[r²SCAN] NiAl(110)/SiO2(0001) coincidence interface (α-quartz, O-terminated), Mo on Ni site, Ni replaced by a solute atom 3.1 Å from the interface, coverage one solute per 1.74 nm², 15 and 8 surface cells matched, relative rotation 30°, SiO2 strained 2.9% and 0.8% (remark: not checked against measurements; an idealized interface, with no sites tried inside the SiO2; the partner has distorted): energy of the segregated solute minus that of the solute on a substitutional site in bulk NiAl = -0.55 eV
[r²SCAN] substitutional Co on Al sites at the NiAl(110)/3C-SiC(111) interface (Si-terminated SiC), solute on the most compressed Al site, one per 1.16 nm², 10:14 cell match, 10.9° rotation, SiC strain 1.4% and -0.6% (remark: not checked against measurements; an idealized interface, with no sites tried inside the SiC): energy of the segregated solute minus that of the solute on a substitutional site in bulk NiAl = -0.04 eV